Simulation summary

Fe₂AuAl₃ [#123]
functional: DFT-r2SCAN
average volume per atom: 13.3 Å^3/atom

Ba₂Pd₆GaSi [#12]
functional: DFT-r2SCAN
4p orbital population per Ga atom (occupied states): 2.3
barycentre of the filled part of the Ga 4p band referenced to the Fermi energy: -2.65 eV
3p orbital population per Si atom (occupied states): 2.9
barycentre of the filled part of the Si 3p band referenced to the Fermi energy: -3.43 eV

Mg14CoVO16 [P4/mmm]
functional: r2SCAN+U shifted to the HSE06 gap
ordinary-ray index of refraction at a wavelength of 589 nm: 1.76
refractive index at 589 nm for light polarized along c: 1.77

MnPdCu₆ [#187]
functional: DFT-r2SCAN
real permittivity ε′ at 633 nm: -6.5
ε2 at 633 nm: 19

C₃H₅N₅O₆ [#2]
functional: r2SCAN+rVV10 shifted to the HSE06 gap
refractive index (589 nm, 35° from c): 1.61
589 nm refractive index along an indicatrix axis inclined at 49° to a: 1.93
n(589 nm) at 54° from the b axis: 2.06

Mn₂Au₄Zn₃ [#12]
functional: DFT-r2SCAN
max. atomic-sphere spin moment ms: 4.16 Bohr magnetons

La₃ScIn₂ [#65]
functional: DFT-r2SCAN
max. atomic-sphere spin moment ms: 0.30 Bohr magnetons

ScHf2TiP4 [P2/m]
functional: DFT-r2SCAN
magnitude of the Ti quadrupole coupling constant: 4.84 MHz
maximum titanium nuclear quadrupole resonance (NQR) frequency: 1.04 MHz